Formula & Symmetry & System & Theory & Remark & Result \\
\hline
Lu2C2N4O & C2/c & - & DFT (PBEsol) & - & cell volume per atom 11 Å³ per atom \\
Ta$_3$TiMn$_8$In$_4$ & #221 & - & DFT (PBEsol) & - & density ρ 10.78 g/cc; mean nearest-neighbor separation 2.651 angstrom; unit-cell edge length a 6.122 angstrom; In-site bond length averaged over the 8 nearest neighbours 2.651 angstrom \\
V$_2$Pt$_3$ & #71 & external pressure of 3 GPa & MEAM (force field) & - & cell volume per atom 14 Å³ per atom \\
Mn$_2$B$_2$Ge & #65 & - & r2SCAN meta-GGA & - & N(E) within ~0.2 eV of E$_F$ 0.570 states/eV per atom; spin polarisation near the Fermi level 8.72 %; largest local spin magnetic moment μ$_{spin}$ 1.490 μB \\
ordered Cs$_{0.25}$Rb$_{0.25}$K$_{0.5}$SrBi & #107 & under biaxial strain of +1.6% in the (001) plane & DFT (PBEsol) & - & threshold energy for strong absorption (10 per micrometer) 1.660 eV; optical reflectance for 589 nm light 36.74 %; n at 589 nm 3.720; imaginary part of the refractive index at 589 nm 1.115; n at 193 nm 0.766; imaginary part of the refractive index at 193 nm 0.912 \\
ordered Mg$_{0.5}$Zn$_{1.5}$CuO$_3$ & #157 & - & DFT (PBEsol) & - & cell volume per atom 12 Å³ per atom \\
Ag7Al & I4/mmm & - & HSE06 hybrid DFT & - & N(E) within ~0.2 eV of E$_F$ 0.204 states/eV per atom \\
Mg$_2$GePbP$_4$ & #82 & - & r2SCAN meta-GGA & - & E$_f$ -0.3 eV atom⁻¹ \\
H4CrO2Cl2 & C2/m & spins parallel & DFT (PBEsol) & - & largest local spin magnetic moment μ$_{spin}$ 3.615 μB \\
Rh$_8$Co & #139 & external pressure of 4 GPa & DFT (PBEsol) & - & unit-cell edge length a 7.931 angstrom; unit-cell edge length c 3.736 angstrom; density ρ 12.47 g/cc; mean nearest-neighbor separation 2.620 angstrom; shortest Co–neighbor distance in the first coordination shell 2.626 angstrom; d$_{max}$ from Co to its first coordination shell 2.628 angstrom \\
C2H8MnN2O4Te2 & P21/c & at 8 GPa & N12 & - & directionally averaged hole effective mass (harmonic mean) 0.764 m_0; largest local spin magnetic moment μ$_{spin}$ 4.359 μB \\
C$_{13}$H$_{11}$Br$_2$N$_2$Sb & #8 & under biaxial strain of +2% in the (001) plane & HSE06 hybrid DFT & - & computed bandgap 3.0 eV \\
MgAlInPbO$_6$ & #146 & - & r2SCAN meta-GGA & doubtful & directionally averaged hole effective mass (harmonic mean) 2.063 m_0 \\
AgCo$_4$Ni$_3$ & #156 & - & r2SCAN meta-GGA & - & density ρ 9.368 g/cc; mean nearest-neighbor separation 2.461 angstrom; unit-cell edge length a 2.538 angstrom; unit-cell edge length c 16.52 angstrom; Ag-site bond length averaged over the 12 nearest neighbours 2.645 angstrom \\
TaNb$_2$Ru$_8$Co & #8 & under biaxial strain of -0.5% in the (001) plane & DFT (PBEsol) & - & computed bandgap 0.0 eV \\
Ba$_2$Ni$_2$Pd$_2$Sb$_3$ & #119 & - & DFT (PBEsol) & without LO-TO splitting & maximum zone-center phonon frequency (no LO-TO splitting) 216 1/cm \\
PuCo$_2$ & #227 & - & DFT (PBEsol) & doubtful & incompressibility 131 GPa \\
LiIn2AsS2 & I-4m2 & - & PET-MAD-S 1.6+D3(BJ) (machine-learned potential) & - & VRH shear modulus G 22.50 GPa; Young's modulus (Voigt–Reuss–Hill average) 58.23 GPa; single-crystal elastic constant C11 93.93 GPa; single-crystal elastic constant C12 22.83 GPa; single-crystal elastic constant C13 36.36 GPa; single-crystal elastic constant C33 53.72 GPa \\
CaHF & #215 & - & DSH & - & computed bandgap 6.6 eV \\
K$_2$NaYb$_3$S$_6$ & #12 & - & HSE06 hybrid DFT & - & cell volume per atom 25 Å³ per atom \\
In$_2$B$_5$P$_3$As$_4$ & #160 & external pressure of 3 GPa & DFT (PBEsol) & - & cell volume per atom 15 Å³ per atom \\
MgZn4SSe4 & R3m & +1.5% biaxial strain in the (10-10) plane & MACE-MPA-0 (machine-learned potential) & - & strain-induced change in total energy 3.275 meV/atom; average in-plane stress (tensile positive) 1.457 GPa \\
AuAgCl$_6$ & #149 & - & HSE06 hybrid DFT & doubtful & computed bandgap 0.8 eV \\
TaCu$_5$ & #12 & - & r2SCAN meta-GGA & - & incompressibility 171 GPa \\